Zn2SiO4 (R-3), (21-31) surface, ending in Zn over Zn and 3 O, from the bulk band edges | DFT-r2SCAN | electron affinity 3.81 eV
tetragonal SmSF(101) slab (P4/nmm, no. 129), terminated by S over F, from the bulk band edges | DFT-HSE06 (remark: 4f levels left out) | electron affinity 4.54 eV
orthorhombic LiH<sub>2</sub>PO<sub>3</sub>(100) slab (Pna2<sub>1</sub>, no. 33), terminated by O over Li, from the bulk band edges | DFT-r2SCAN | electron affinity -0.29 eV
orthorhombic CoC<sub>4</sub>N<sub>2</sub>H<sub>4</sub>Cl<sub>2</sub>(021) slab (Cmmm, no. 65), terminated by 2 H over C<sub>2</sub>Cl, from the bulk band edges | DFT-HSE06 | electron affinity 4.12 eV
Tl2Sn2S3 (C2/c), (100) surface, ending in half a plane of S over TlSn, from the bulk band edges | DFT-HSE06 | electron affinity 4.14 eV
monoclinic SrLaO<sub>4</sub>(11-1) slab (Cm, no. 8), terminated by O over O and SrLa, from the bulk band edges | DFT-r2SCAN | electron affinity 4.87 eV
monoclinic Sr<sub>3</sub>Si<sub>2</sub>As<sub>4</sub>(010) slab (C2/c, no. 15), terminated by Sr over SrAs<sub>2</sub>, from the bulk band edges | r²SCAN+rVV10 | electron affinity 2.68 eV
tetragonal Sn<sub>2</sub>PtRuNb<sub>2</sub>(110) slab (I-42d, no. 122), terminated by Sn2PtRuNb2 over Sn2PtRuNb2, from the bulk band edges | DFT-r2SCAN | electron affinity 3.93 eV
monoclinic IrRuBiBa<sub>3</sub>O<sub>9</sub>(110) slab (Cc, no. 9), terminated by BaBi<sub>1.5</sub> (out of Ba<sub>2</sub>Bi<sub>2</sub>) over O, 2 O and 2 O, from the bulk band edges | DFT-HSE06 | electron affinity 2.06 eV
Al2BiAs (I-42d), (101) surface, ending in half a plane of Al over Bi, from the bulk band edges | DFT-HSE06 | electron affinity 3.94 eV
monoclinic Ba<sub>4</sub>Si<sub>3</sub>Br<sub>2</sub>(100) slab (P2<sub>1</sub>/c, no. 14), terminated by Br over Br, from the bulk band edges | r²SCAN+rVV10 | electron affinity 3.44 eV
monoclinic SnBa<sub>2</sub>Te<sub>2</sub>S<sub>2</sub>(10-1) slab (P2<sub>1</sub>/m, no. 11), terminated by Ba over Te, from the bulk band edges | r²SCAN+rVV10 | electron affinity 3.27 eV
monoclinic Gd<sub>3</sub>CI<sub>3</sub>(10-1) slab (P2<sub>1</sub>/m, no. 11), terminated by 2 I over Gd, from the bulk band edges | DFT-HSE06 | electron affinity 3.33 eV
tetragonal Cd<sub>4</sub>TeSe<sub>2</sub>S(110) slab (I-42m, no. 121), terminated by Cd<sub>2</sub>TeS over Cd, from the bulk band edges | r²SCAN+rVV10 | electron affinity 4.81 eV
orthorhombic SnCu<sub>2</sub>BaSe<sub>4</sub>(011) slab (Ama2, no. 40), terminated by Se over 2 Cu, from the bulk band edges | r²SCAN+rVV10 | electron affinity 4.35 eV
Ba4GeSiS8 (Pmc21), (110) surface, ending in 2 Ba over S, from the bulk band edges | DFT-HSE06 | electron affinity 1.73 eV